Computed values

ωB97M-V/SMD//B3LYP-D4 gives the intermediate in the aqueous cleavage of the Si-C bond of Si(CH2SiH3)2F-CH2SiH3 (a cluster model of SiC or SiCO) by F⁻ (3 further explicit waters, etchant at 1 mol/L, associative path; at this point: adduct) a Wiberg bond index (WBI) for the Si-C bond to the departing group of 0.79, a net atomic charge of the silicon centre from intrinsic atomic orbitals of 1.59 e and an IAO atomic charge on the departing C atom of -1.07 e. r²SCAN predicts that an In atom (bonded to 5 O; 3.90 Å from the defect) at an O vacancy (charge +2; the missing O was bonded to 3 In; nearest metals In at 2.4 Å, In at 2.6 Å, In at 2.8 Å, In at 3.8 Å and In at 3.9 Å) in non-crystalline In$_{2}$O$_{3}$ (remark: not checked against measurements; a learned potential made the glass; without the cell's charged background, about 0.2 eV higher per unit of positive charge; with the core hole its sign may differ) has an initial-state indium 1s core-electron binding energy minus its mean value in the film without defects of 0.78 eV and an initial-state In 1s core-level shift (CLS) from the same atom's binding energy in the pristine structure of 0.25 eV. optB88-vdW//rev-vdW-DF2 predicts that the reaction Ru(acac)3(g) + 9/2 H2(g) → Ru(s) + 3 CH3CCH(g) + 3 C2H2(g) + 6 H2O(g) (acac: acetylacetonate) (remark: this method missed its lab check, putting depositions too far uphill) has an electronic energy of reaction of 11.18 eV, a reaction Gibbs energy at 200 °C with all gaseous species at partial pressures of 1 bar of 5.45 eV, a reaction Gibbs energy at 300 °C with all gaseous species at partial pressures of 1 bar of 4.25 eV and a reaction Gibbs energy at 400 °C with all gaseous species at partial pressures of 1 bar of 3.07 eV. r2SCAN+rVV10 gives SF$_{6}$ on hydroxylated α-cristobalite SiO$_{2}$(101) with 4.9 Q3 silanols per nm² (molecularly adsorbed at 0.61 per nm²) a shortest nonbonded distance from F of the adsorbed species to Si of the substrate surface of 3.24 Å and a largest change in sulfur-fluorine bond length on adsorption of 0.006 Å. HSE06 on r2SCAN geometries predicts that an In atom (neighbours O at 2.08, 2.09, 2.10, 2.31, 2.44 and 2.61 Å; nearest metal Ga at 3.11 Å; 6.82 Å from the defect) at an O vacancy holding one H (charge 0; as H on metal; the missing O was bonded to 3 Ga; nearest metals Ga at 1.6 Å, Ga at 1.9 Å, Ga at 2.3 Å, Ga at 3.4 Å and Ga at 3.6 Å) in a-InGaO (In:Ga = 1:5) (remark: not checked against measurements; a learned potential made the glass; this method's Ga and In couplings were 30 to 70% too small in two measured radicals; the isotropic part lacks core polarization; this form is never the stable one in HSE06) has an a$_{iso}$(¹¹⁵In) of 55.3 MHz, a principal value of A(¹¹⁵In) with the smallest magnitude of 53.6 MHz, a second-strongest principal hyperfine coupling to the indium-115 nucleus of 53.8 MHz and a largest-magnitude eigenvalue of the In-115 hyperfine matrix of 58.5 MHz. PBEsol gives anatase TiO2 with 1 Sc for Ti and 1 interstitial H in 16 formula units (lowest arrangement found, stress-free, space group Pm, the ideal anatase cell's axes a ≤ b) (remark: the same calculation in r2SCAN+rVV10 missed its lab check) a soft-mode frequency along the a axis of 246 cm⁻¹, a soft phonon frequency for polarization along b of 234 cm⁻¹, a c-axis soft-mode frequency of 312 cm⁻¹, a soft-mode fraction of the ionic dielectric tensor component ε$_{ion}$,aa of 0.33, a soft-mode dielectric strength normalised to the sum over all polar phonons (E ∥ b) of 0.44 and a proportion of the ionic dielectric response along c arising from the soft phonon of 0.28. LAK on r2SCAN geometries predicts that an O atom (bonded to 1 In and 2 Ga at 1.83 to 2.18 Å) in InGaZnO$_{4}$ quenched into the amorphous state at 270 K ps⁻¹ (quenched structure 4, no defects) (remark: such values missed their lab check; a learned potential made the glass) has a C_Q(¹⁷O) of 4.19 MHz. r2SCAN-D4//ωB97X-D3(BJ) gives the fragmentation of gaseous IrF$_{2}$(OH) into IrF$_{2}$ and OH⁻ upon electron capture (remark: not checked against measurements) an E$_{th}$ (thermochemical, 0 K) of 1.46 eV.